First-principles data

Task: estimate the r2SCAN+rVV10 result for a Cl atom (in Cl2Ti; bonded to Ti, and to Ti of the surface; one of 2 alike) of the adsorbed product of the step TiCl3* → TiCl2* + Cl* (earlier: TiCl4 dissociates at its bond to Cl) on clean (100)-oriented TiN surface (coverage = 0.86/nm2) (remark: the product may have lower forms).
Answer: length of the Cl–Ti bond 2.30 Å, Cl–Ti bond length to the surface 2.58 Å and height relative to the topmost heavy atom of the surface before adsorption 2.5 Å

Q: What does r2SCAN+rVV10 give for a Cl atom (bonded to Ti of the surface) of the adsorbed product of the step TiCl4 → TiCl3* + Cl* on clean (110) face of TiO2 in the rutile structure (coverage = 0.87/nm2) (remark: the product may have lower forms)?
A: The Cl–Ti bond length to the surface is 2.21 Å and the height relative to the topmost heavy atom of the surface before adsorption is 1.3 Å.